{"formula": "a single Ru adatom on Cu(111) with Ta in a quarter of its top layer", "xc": "GGA-PBEsol", "remark": "not checked against measurements; the adatom is metastable, as it's lower once it enters or rearranges the surface; it may sink or react before it hops; the added element's arrangement is assumed", "lowest hopping diffusion barrier [eV]": 0.439, "activation barrier for atomic exchange between the adatom and the surface layer [eV]": 0.424}
{"formula": "reaction Cu(cyclo[CH2CH2CHCHCH2CHCHCH])* → Cu* + cyclo[CH2CH2CHCHCH2CHCHCH]* on Al-terminated θ-CuAl2(001)", "xc": "harmonic transition-state theory on optB88-vdW//rev-vdW-DF2", "remark": "the same calculation in rev-vdW-DF2 missed its lab check on barriers; the saddle has no imaginary mode on a rigid slab; the surface itself rearranges", "base-10 logarithm of the forward reaction rate constant in s⁻¹ at 200 °C": 8.4, "base-10 logarithm of the forward reaction rate constant in s⁻¹ at 300 °C": 9.2, "base-10 logarithm of the forward reaction rate constant in s⁻¹ at 400 °C": 9.8}
{"formula": "amorphous Al2O3 film surface with an areal OH density of 7.2/nm²", "case": "reaction MoCp2H2 → MoH(C5H5)2* + H* (MoCp2H2 = bis(cyclopentadienyl)dihydridomolybdenum), 1.11 nm² cell", "xc": "r2SCAN+rVV10", "remark": "one patch of a glass that a learned potential made; the slab has a lower form", "final-state (FS) bond length of the new Mo–O bond [Å]": 2.49, "final-state (FS) bond length of the new H–Al bond [Å]": 1.59}
{"formula": "the reaction CH3CH2CHC* → CH3CHCHC* + H* on Ru(10-11)", "xc": "harmonic transition-state theory on optB88-vdW//rev-vdW-DF2", "remark": "the same calculation in rev-vdW-DF2 missed its lab check on barriers", "base-10 logarithm of the forward reaction rate constant in s⁻¹ at 200 °C": 10.5, "base-10 logarithm of the forward reaction rate constant in s⁻¹ at 300 °C": 10.9, "base-10 logarithm of the forward reaction rate constant in s⁻¹ at 400 °C": 11.2, "log10 of the reverse rate coefficient in s⁻¹ per surface site at 300 °C, for unit coverages of the reacting species": 6.6}
{"formula": "monoclinic ZnGaInO4", "sg": "#10", "case": "N-vacancy pair (N_{O}–Vac_{Zn}), Ga and Zn ordered in rows, charge -2, spin 1/2, on the O site with 2 Ga and 2 Zn at a mean 2.03 Å, about Cs symmetry, nucleus: Zn with 1 N at 1.95 Å and 4 O at 2.00 to 2.15 Å, 1.95 Å from the atom with the most spin", "xc": "DD-PBE0 on HSE06 geometries", "quadrupole coupling constant of ⁶⁷Zn [MHz]": -18.3, "site spin magnetisation (Voronoi-cell integration) [electrons]": 0.002}
{"formula": "amorphous indium gallium zinc oxide with an atomic ratio of In:Ga:Zn = 3:1:2", "case": "O atom (bonded to 1 In and 2 Ga at 1.84 to 2.34 Å), defect-free, quenched sample 6", "xc": "LAK on r2SCAN geometries", "remark": "such values missed their lab check; a learned potential made the glass", "electric quadrupole coupling constant C_Q of the O-17 nucleus [MHz]": 4.16}
{"formula": "m-Hf0.5Zr0.5O2 (011) slab in vacuum (P21/c, 8 cation layers)", "case": "Hf and Zr in alternate planes, with 3 × (O replaced by 2 F) on each face per 38 Å² cell", "xc": "r2SCAN on r2SCAN+rVV10 geometries", "remark": "not checked against measurements", "surface formation energy (mean of both faces, relative to the crystal and free HF and H2O at 0 K) [J m⁻²]": -0.9, "E_form referenced to monoclinic P21/c bulk and free molecular HF and H2O at 0 K [meV per cation]": -260.0, "E_sub per substitution of 2 F for one O on the pristine slab, using HF and producing H2O (negative when energetically favoured) [eV]": -1.996, "abs. face-to-face vacuum-level offset [eV]": 0.06}
{"formula": "gas-phase dissociative ionization e⁻ + In(dmp) → In⁺ + dmp + 2 e⁻", "case": "dmp: 3-dimethylaminopropyl", "xc": "CCSD(T)//ωB97X-D3(BJ)", "remark": "not checked against measurements", "thermochemical onset at 0 K [eV]": 8.28}
{"formula": "In-substituted wurtzite AlN (16.7% cation-site substitution)", "case": "(0001) film at +1% biaxial strain, one quasi-random Al40In8N48 cell", "xc": "r²SCAN", "remark": "not checked against measurements", "a-axis length [Å]": 3.209, "lattice constant c [Å]": 5.079}
{"formula": "amorphous In-Ga oxide (In:Ga = 2:1)", "case": "O atom (bonded to 4 In; 3.26 Å from the defect) (the higher in shift of 2 such) at interstitial H (charge +1; as a hydroxyl; nearest metals In at 2.4 Å, In at 2.6 Å, In at 2.7 Å, In at 2.7 Å and Ga at 2.9 Å)", "xc": "r²SCAN", "remark": "not checked against measurements; a learned potential made the glass; without the cell's charged background, about 0.2 eV higher per unit of positive charge; with the core hole its sign may differ", "initial-state contribution to the O 1s binding energy shift from the average over O atoms in the defect-free film [eV]": -0.06, "O 1s binding energy shift without final-state effects, relative to the same atom in the absence of the defect [eV]": 0.16}
{"formula": "monoclinic HfO2(001) between Ti3AlC(001) electrodes", "case": "O atom (bonded to 1 Al at 1.90 Å, 2 Hf at 2.05 to 2.17 Å and 1 Ti at 2.33 Å; 1.6 Å into the monoclinic HfO2(001) from the electrode's outer plane) in a stack", "xc": "r2SCAN ΔSCF", "remark": "atoms' shifts narrowly missed their lab check; one small model of the interface; the stack's own moments are left out; the shift's zero is unsure by a few tenths of an eV", "O 1s core-level shift with respect to the mean binding energy 3–5.5 Å from the metal in m-HfO2(001) [eV]": -0.16}
{"formula": "bare Mo(110)", "case": "full inhibitor layer of butyl(dimethylamino)dimethylsilane (bound by SiMe2(nBu)(NMe2) → SiC8H20N* + ½ H2), 1.54 nm² cell, 2.0 molecules per nm²", "xc": "r2SCAN+rVV10", "average length of the C–Mo bonds anchoring the molecules to the surface [Å]": 2.37, "average length of the N–Mo bonds anchoring the molecules to the surface [Å]": 2.41, "mean Bader charge of the largest adsorbed fragment of a molecule [e]": -0.70, "difference in cell dipole moment, inhibited minus uninhibited surface (positive if its positive end points outward) [e Å]": 1.65}